Calculated properties

Compound	Symmetry	System	Method	Remark	Result	experiment
MnPtCu2	P4/mmm	at 10 GPa	vdW-DF	-	net moment 1.14 μB/atom	-
Hg3Zn3Se4Te2	Cm	+0.8% biaxial strain in the (100) plane	DFT (r2SCAN)	-	energy relative to the unstrained cell 0.739 meV/atom; mean in-plane stress, positive in tension 0.566 GPa	-
C₃H₅N₉	No. 2	ε_biax = -2% in the (001) plane	DFT (LDA)	-	computed band gap 3.25 eV	-
In1 Ni12 Si3	No. 123	-	hybrid DFT (HSE06)	-	energy of formation -0.29 eV/atom	-
Ag2 Ba1 Si1	No. 194	-	DFT-PBEsol	-	energy of formation -0.20 eV/atom	-
Bi1 La1 Sb1 Y1	No. 160	-	hybrid DFT (HSE06)	without LO-TO splitting	top optical phonon 166 cm-1	-
Fe5Co2Ni5	C2/m	+1.12% shear strain between [010] and [001]	HSEsol	-	net moment 1.88 μB/atom	-
In1 O1 P1	No. 12	-	r2SCAN+D3(BJ)	-	computed smallest direct gap 1.425 eV	-
As3 B2 In2 P1	No. 8	-	DFT (r2SCAN)	-	volume 19.7 Å³/atom	-
Sc5SeS4	Immm	-	DFT (r2SCAN)	-	elastic Debye temperature 476.3 K	-
Cd1 Cu2 S1 Sn1 Te3	No. 8	-	MS0	doubtful: the gap is so narrow that the bands may be crossed or inverted	computed band gap 0.08 eV	-
TiVIr6	P-6m2	at 20 GPa	DFT (r2SCAN)	-	change in volume -5.207 %	-
Na3MnO4	I-42m	-	DD-RSH-CAM	-	computed band gap 5.87 eV	-
Au1 Cu1 Pd6	No. 123	-	r2SCAN+SOC	doubtful	density of states within about 0.2 eV of the Fermi level 1.000 states/eV per atom	-
Pt1 Si1 Zr1	No. 186	-	PET-OMat-S (machine-learned potential)	without LO-TO splitting	top optical phonon 316 cm-1	-
Ba1 K2 O4 Pt1	No. 119	-	DFT-PBEsol	-	volume 17.0 Å³/atom	-
Ga2AlPAs2	Imm2	-	rSCAN	doubtful	mean electron mass 0.36 m_e	-
Cd3 S2 Se4 Zn3	No. 6	-	PET-MAD-S 1.6 (machine-learned potential)	-	energy of formation -0.82 eV/atom	-
Eu2CuH6	P-3m1	-	hybrid DFT (HSE06)	-	net moment 1.50 μB/atom	-
Cu1 Se2 Y1	No. 12	-	DFT (r2SCAN)	-	volume 23.2 Å³/atom	-
Ti4CdAg	Pmmn	-	MACE-MPA-0 (machine-learned potential)	-	volume 17.8 Å³/atom	-
pyrite-type lead(IV) oxide	No. 205	-	DFT (r2SCAN)	-	lattice constant a 5.367 Å; density 10.28 g/cm³; mean distance to the nearest neighbour 2.191 Å	PbO2 (plattnerite, P42/mnm): density = 9.375 g/cm³ (given as specific gravity)
Si1 W2	No. 162	+2% biaxial (0001) strain at constant perpendicular cell length	DFT (r2SCAN)	-	reflectance at 589 nm 51.52 %; refractive index at 589 nm 4.565; extinction coefficient at 589 nm 2.587; refractive index at 193 nm 1.484; extinction coefficient at 193 nm 2.736	-
C12H4N2O2	P-1	-	r2SCAN+D3(BJ)	-	energy of formation 0.09 eV/atom	-
Mo1 Pt1 Sn1 Te6	No. 156	-	r2SCAN+rVV10	-	volume 27.9 Å³/atom	-
Bi1 O6 P1 Sr2	No. 36	lattice fixed to that of Ca₂BiPO₆	hybrid DFT (HSE06)	-	mean electron mass 0.92 m_e	-
Ba1 Cr2 O5	No. 59	uniaxially strained by +3% along [001]	hybrid DFT (HSE06)	-	volume 14.4 Å³/atom	-
Hg1 Se3 Te3 Zn5	No. 156	at 1.5 GPa	Stillinger-Weber (force field)	-	volume 25.8 Å³/atom	-
Co1 Cu1 Ir1 W1	No. 216	-	DFT-PBEsol	doubtful	density of states within about 0.2 eV of the Fermi level 0.592 states/eV per atom; largest spin moment on one atom 0.933 μB	-
Co1 Ni1	No. 221	-	DFT (LDA)	-	density of states within about 0.2 eV of the Fermi level 1.879 states/eV per atom; mean Fermi velocity 2.069 10⁵ m/s; spin polarisation near the Fermi level -78.86 %; largest spin moment on one atom 1.600 μB	Co1 Ni1 (Fm-3m): ordered moment = 1.8 μB (for Co, neutron diffraction)
Br2 Cl2 H2 Li1 Rb1	No. 5	uniaxially strained by +1.2% along [010]	SevenNet-0 (machine-learned potential)	-	volume 27.9 Å³/atom	-
carbon disulphide	No. 62	at 1 GPa	PBEsol+D3(BJ)	-	lowest optical phonon at the zone centre (negative if imaginary) 31.90 cm⁻¹	-